r2SCAN+SOC run on TiMo3Ga2C2 (space group P3m1), neutral Ga vacancy (next to 6 Ga and 6 Mo), 32-atom cell, from the pure elements (remark: doubtful: it includes the strain energy of another functional's geometry) finished: formation energy E_f = 2.0 eV
r2SCAN+SOC run on VHf3C2As2 (space group P3m1, #156), point defect H_i (q = 0), 32 atoms per supercell, pure elements as reference (remark: doubtful: it includes the strain energy of another functional's geometry) finished: formation energy E_f = 0.5 eV
PET-MAD-S 1.6 (machine-learned potential) run on Pd3RhGe4 (space group Pm, #6), point defect V_Pd (q = 0) (site 3 of 3), 32 atoms per supercell, pure elements as reference finished: formation energy E_f = 1.9 eV
DFT-PBEsol run on SnNiCuAg (space group P21/m, #11), point defect V_Sn (q = 0), 32 atoms per supercell, pure elements as reference (remark: doubtful) finished: formation energy E_f = 1.2 eV
DFT (LDA) run on InGa7P7As (space group Cm), neutral Ga-on-P antisite (site 1 of 4), 32-atom cell, from the pure elements (remark: doubtful: it includes the strain energy of another functional's geometry) finished: formation energy E_f = 2.4 eV
DFT (r2SCAN) run on YZrN2 (space group P4/mmm), neutral Y vacancy, 32-atom cell, from the pure elements finished: formation energy E_f = 4.5 eV
MACE-MPA-0 (machine-learned potential) run on Hf3ZrMn2 (space group P4/mmm), neutral Hf vacancy (14-fold site), 24-atom cell, from the pure elements finished: formation energy E_f = 3.7 eV
GAM run on Zr8C4O3 (space group C2/m, #12), point defect H_i (q = 0), 30 atoms per supercell, pure elements as reference (remark: doubtful: it includes the strain energy of another functional's geometry) finished: formation energy E_f = -0.1 eV
SevenNet-0 (machine-learned potential) run on CdCu2Ca5 (space group I4/mcm, #140), point defect V_Cd (q = 0), 32 atoms per supercell, pure elements as reference finished: formation energy E_f = 1.0 eV
r2SCAN+rVV10 run on NbSnPt2S8 (space group C2/m), neutral Sn interstitial, 24-atom cell, from the pure elements finished: formation energy E_f = 1.1 eV
DFT (r2SCAN) run on Pt7Sc (space group Fm-3m, #225), point defect Sc_Pt (q = 0) (next to 12 Pt), Sc-rich environment, 32 atoms per supercell finished: formation energy E_f = -4.8 eV
hybrid DFT (HSE06) run on BiAgCa (space group Cmc21, #36), point defect V_Ca (q = 0), 24 atoms per supercell, pure elements as reference (remark: doubtful: it includes the strain energy of another functional's geometry) finished: formation energy E_f = 2.8 eV